Simulation summary

According to r2SCAN meta-GGA, VRh₅ (space group Cmmm, no. 65) has an electronic density of states near the Fermi level (within about 0.2 eV) of 0.743 states/eV per atom.

According to HSE06 hybrid DFT, the (010) surface of Mg3Au2Zn4 (space group C2/m) (4.3 Å film) has an electronic density of states near the Fermi level (within about 0.2 eV) of 0.374 states/eV per atom.

At the AM05 level, the (010) MgMnZn₆ surface (space group Amm2, no. 38) (4.1 Å slab) shows an electronic density of states near the Fermi level (within about 0.2 eV) of 0.491 states/eV per atom and a maximum local spin moment of 3.306 μB.

At the r2SCAN meta-GGA level, FeCoPtNi (space group I4̄m2, no. 119) shows an electronic density of states near the Fermi level (within about 0.2 eV) of 0.603 states/eV per atom, a mean magnitude of the group velocity on the Fermi surface of 3.984 10⁵ m/s, a spin polarisation near the Fermi level of -54.52 % and a maximum local spin moment of 3.155 μB.